Computed values

## amorphous InGaZnO4 with 6.9 OH per nm², C atom (bonded to 3 H and N; one of 6 alike) of intact adsorbed SiH(NMe2)3, coverage 0.86 per nm²
r2SCAN ΔSCF on r2SCAN+rVV10 geometries results
remark: not checked against measurements; one small patch, and a learned potential made the glass; the surface is metastable, as it has a lower form; at best metastable, as a reacted form is lower
core-level C 1s binding-energy shift (relative to C bonded to 3 H and N in gaseous SiH(NMe2)3): -0.77 eV
initial-state part of the C 1s shift (relative to C bonded to 3 H and N in gaseous SiH(NMe2)3): 0.23 eV
final-state (screening) part of the C 1s shift (relative to C bonded to 3 H and N in gaseous SiH(NMe2)3): -1.00 eV